DFT results

According to r2SCAN+rVV10, hexagonal ordered W<sub>0.5</sub>Mo<sub>0.5</sub>S<sub>2</sub> (space group P-6m2) has a bulk modulus of 59 GPa. At the r2SCAN+U+rVV10 level, Cu2(BF4)F3 (space group P-1) shows a bulk modulus of 37 GPa. According to r2SCAN, Fe2TaGa (space group Fm-3m) has a bulk modulus of 160 GPa. According to r2SCAN+D4, BiAsO2S (space group P21/c) has a bulk modulus of 37 GPa. At the PBEsol level, W3B2 (space group Cmmm) shows a bulk modulus of 351 GPa. According to r2SCAN, orthorhombic Y<sub>2</sub>TaReB<sub>8</sub> (space group Pmc2<sub>1</sub>) has a bulk modulus of 226 GPa. At the PBEsol level, tetragonal CaY<sub>2</sub>Sn (space group P4/mmm) shows a bulk modulus of 48 GPa. At the r2SCAN level, Zr7NbN8 (space group Fm-3m) shows a bulk modulus of 269 GPa. At the r2SCAN+U level, Ag4NiCo2MnO8 (space group P312) shows a bulk modulus of 169 GPa. At the r2SCAN+U level, tetragonal MgNiO<sub>2</sub> (space group I4<sub>1</sub>/amd) shows a bulk modulus of 189 GPa. According to r2SCAN, Dy6ReO12 (space group R-3) has a bulk modulus of 157 GPa. At the r2SCAN level, orthorhombic Mg<sub>6</sub>NbO<sub>8</sub> (space group Pmma) shows a bulk modulus of 158 GPa. According to r2SCAN, KC6 (space group P6/mmm) has a bulk modulus of 116 GPa. According to r2SCAN, MgHf3N (space group Pm-3m) has a bulk modulus of 144 GPa. At the r2SCAN+U level, Li3Ag4Fe2Cr3O16 (space group Cm) shows a bulk modulus of 82 GPa. According to r2SCAN, rhombohedral BaPbHf<sub>2</sub>(BO<sub>3</sub>)<sub>4</sub> (space group R-3) has a bulk modulus of 108 GPa.